At the one-shot HSE06 on r2SCAN+rVV10 orbitals and geometries level, an unsupported 6-cation-layer (010) slab cleaved from ferroelectric o-ZrO₂ (Pca21) (polar axis c, 2×1 cell, bare, doped with 1 Si for Zr per 54 Å² cell, dopants in the second cation layer) (remark: the same calculation in r2SCAN+rVV10 missed its lab check) shows a segregation energy relative to the film center (negative = favorable) of -0.121 eV per Si.
According to LDA on r2SCAN+rVV10 geometries, a free-standing (-111) film of 6 cation layers cut from monoclinic (P21/c) Hf0.5Zr0.5O2 (Hf and Zr in alternate planes, 2×1 cell, bare, doped with 1 Si for Hf per 88 Å² cell, dopants in the second cation layer) (remark: the same calculation in r2SCAN+rVV10 missed its lab check) has a segregation energy relative to the film center (negative = favorable) of -0.050 eV per Si.
According to one-shot HSE06 on r2SCAN+rVV10 orbitals and geometries, an unsupported 6-cation-layer (111) slab cleaved from ferroelectric o-HfO₂ (Pca21) (polar axis c, with 1 × (OH⁻ added on the positive face and H⁺ added on the negative face), doped with 1 Si for Hf per 45 Å² cell, dopants in the outermost cation layer at the polarization's negative face) (remark: the same calculation in r2SCAN+rVV10 missed its lab check; includes a lasting rearrangement of the host) has a segregation energy relative to the film center (negative = favorable) of -1.356 eV per Si.